DFT results

MgInAsTe [Pmn21] (light: sun, lifetime: 1, gap: HSE06, bands: semilocal) was studied in AMSET (on r2SCAN's bands), where its electron drift mobility in the PV cell equals 645.2 cm²/Vs and its μ_h in the photovoltaic cell equals 61.1 cm²/Vs.
In3Te4Br [Pna21] was studied in AMSET (on r2SCAN's bands), where its electron drift mobility in the PV cell equals 126.6 cm²/Vs and its μ_h in the photovoltaic cell equals 10.2 cm²/Vs.
Within AMSET (on r2SCAN's bands), beta-NaFeO2-type magnesium tin nitride (light: 520, lifetime: 1, gap: HSE06, bands: semilocal) is found to have an electron drift mobility in the PV cell of 877.0 cm²/Vs and a μ_h in the photovoltaic cell of 44.4 cm²/Vs.
Within AMSET (on r2SCAN's bands), wurtzite zinc monoselenide (light: 520, lifetime: 1, gap: G0W0, bands: semilocal) is found to have an electron drift mobility in the PV cell of 458.1 cm²/Vs and a μ_h in the photovoltaic cell of 29.1 cm²/Vs.
AlZn2LiTe4 [I-42m] (light: 450, lifetime: 1, gap: HSE06, bands: semilocal) was studied in AMSET (on r2SCAN's bands), where its electron drift mobility in the PV cell equals 280.8 cm²/Vs and its μ_h in the photovoltaic cell equals 57.4 cm²/Vs.
Within AMSET (on r2SCAN's bands), lithium indium ditelluride [P-4m2] is found to have an electron drift mobility in the PV cell of 198.4 cm²/Vs and a μ_h in the photovoltaic cell of 38.6 cm²/Vs.
MgZn4Te5 [R3m] (light: 520, lifetime: 1, gap: G0W0, bands: semilocal) was studied in AMSET (on r2SCAN's bands), where its electron drift mobility in the PV cell equals 570.9 cm²/Vs and its μ_h in the photovoltaic cell equals 68.8 cm²/Vs.
SnS [P213] (light: lamp, lifetime: 1, gap: HSE06, bands: semilocal) was studied in AMSET (on r2SCAN's bands), where its electron drift mobility in the PV cell equals 47.0 cm²/Vs and its μ_h in the photovoltaic cell equals 44.9 cm²/Vs.
Within AMSET (on r2SCAN's bands), In2MgCu2S5 [Cm] is found to have an electron drift mobility in the PV cell of 515.1 cm²/Vs and a μ_h in the photovoltaic cell of 40.0 cm²/Vs.
Mg2PbO4 [Pmma] (light: lamp, lifetime: 1, gap: HSE06, bands: semilocal) was studied in AMSET (on r2SCAN's bands), where its electron drift mobility in the PV cell equals 179.0 cm²/Vs and its μ_h in the photovoltaic cell equals 2.3 cm²/Vs.
beta-plumbous oxide [Pbcm] (light: 405, lifetime: 1, gap: HSE06, bands: semilocal, shift: -0.25) was studied in AMSET (on r2SCAN's bands) (remark: with an input set by hand), where its electron drift mobility in the PV cell equals 71.8 cm²/Vs and its μ_h in the photovoltaic cell equals 2.4 cm²/Vs.
HfPb5O8 [P2/m] (light: 450, lifetime: 1, gap: HSE06, bands: semilocal) was studied in AMSET (on r2SCAN's bands), where its electron drift mobility in the PV cell equals 18.3 cm²/Vs and its μ_h in the photovoltaic cell equals 8.6 cm²/Vs.
TaOI2Br [C2/m] was studied in AMSET (on r2SCAN's bands), where its electron drift mobility in the PV cell equals 1.0 cm²/Vs and its μ_h in the photovoltaic cell equals 8.0 cm²/Vs.
Na3GaAs2 [Ibam] (light: sun, lifetime: 1, gap: HSE06, bands: semilocal) was studied in AMSET (on r2SCAN's bands), where its electron drift mobility in the PV cell equals 25.7 cm²/Vs and its μ_h in the photovoltaic cell equals 7.2 cm²/Vs.
Ag2BaSe2 [I41/amd] (light: 405, lifetime: 1, gap: HSE06, bands: semilocal) was studied in AMSET (on r2SCAN's bands), where its electron drift mobility in the PV cell equals 24.2 cm²/Vs and its μ_h in the photovoltaic cell equals 9.3 cm²/Vs.
SbAs3Te6 [P21/m] was studied in AMSET (on r2SCAN's bands), where its electron drift mobility in the PV cell equals 153.7 cm²/Vs and its μ_h in the photovoltaic cell equals 74.4 cm²/Vs.
ZnMg2Te3 [Cmc21] (light: 450, lifetime: 1, gap: HSE06, bands: semilocal) was studied in AMSET (on r2SCAN's bands), where its electron drift mobility in the PV cell equals 267.2 cm²/Vs and its μ_h in the photovoltaic cell equals 22.4 cm²/Vs.
Within AMSET (on r2SCAN's bands), Ba3CdZnSc2As2O5 [I-4m2] (light: sun, lifetime: 1, gap: HSE06, bands: semilocal) is found to have an electron drift mobility in the PV cell of 61.1 cm²/Vs and a μ_h in the photovoltaic cell of 24.8 cm²/Vs.
CdHgGeSiP4 [I-4] (light: lamp, lifetime: 1, gap: HSE06, bands: semilocal) was studied in AMSET (on r2SCAN's bands), where its electron drift mobility in the PV cell equals 548.0 cm²/Vs and its μ_h in the photovoltaic cell equals 165.5 cm²/Vs.
MgSrAsF [P4/nmm] (light: 450, lifetime: 1, gap: HSE06, bands: semilocal) was studied in AMSET (on r2SCAN's bands), where its electron drift mobility in the PV cell equals 33.6 cm²/Vs and its μ_h in the photovoltaic cell equals 8.7 cm²/Vs.
ordered ZnSe0.875S0.125 [C2] was studied in AMSET (on r2SCAN's bands), where its electron drift mobility in the PV cell equals 441.4 cm²/Vs and its μ_h in the photovoltaic cell equals 41.0 cm²/Vs.
Ga3In2Cu3P2S6 [I-42m] was studied in AMSET (on r2SCAN's bands), where its electron drift mobility in the PV cell equals 787.8 cm²/Vs and its μ_h in the photovoltaic cell equals 50.8 cm²/Vs.
Within AMSET (on r2SCAN's bands), OsSbSe [P21/c] (light: sun, lifetime: 1, gap: G0W0, bands: semilocal) is found to have an electron drift mobility in the PV cell of 18.6 cm²/Vs and a μ_h in the photovoltaic cell of 43.5 cm²/Vs.
MgSnSb2 [I-42d] was studied in AMSET (on r2SCAN's bands), where its electron drift mobility in the PV cell equals 2254.2 cm²/Vs and its μ_h in the photovoltaic cell equals 306.8 cm²/Vs.